First-principles data

Calculations on the (11-20) face of BaRhCu2 (#160) (6.4 Å film) with LDA yield a work function of 2.86 eV. Calculations on the (010) surface of Nb2Ni2GeSi (Pmc21) (14.2 Å film) with LDA yield a work function of 4.35 eV.